DFT results

Compound & Case & Method & Remark & Result \\
\hline
amorphous Al$_2$O$_3$ with 7.2×10¹⁴ OH/cm² & reaction [C2F3O2]* + MoO2Cl2 → Cl* + [C2F3O2]MoO2Cl* at a full inhibitor layer of CF3COOH (bound by CF3COOH + OH* → C2O2F3* + H2O; 3.6 per nm²), surface cell area 1.11 nm² & ωB97M-V//r2SCAN+rVV10 & not checked against measurements; one patch of a glass that a learned potential made; the slab has a lower form & E$_{TS}$ relative to the separated reactants 0.59 eV; E$_{TS}$ − E$_{IS}$, with the adsorbed state as initial state (IS) 1.37 eV \\
amorphous HfO$_2$ with 6.7×10¹⁴ OH/cm² & reaction [C6H6N]* + HfCp2Me2 → Me* + [C6H6N]Hf(C5H5)2Me (HfCp2Me2 = bis(cyclopentadienyl)dimethylhafnium) at a full inhibitor layer of aniline (bound by aniline + OH* → C6H6N* + H2O; 4.2 per nm²), surface cell area 1.19 nm² & ωB97M-V//r2SCAN+rVV10 & not checked against measurements; one patch of a glass that a learned potential made & E$_{TS}$ relative to the separated reactants 1.21 eV; E$_{TS}$ − E$_{IS}$, with the adsorbed state as initial state (IS) 2.02 eV; E(adsorbed products) − E(separated reactants) -0.64 eV; ΔE$_{rxn}$ (separated reactants → separated products) 0.48 eV \\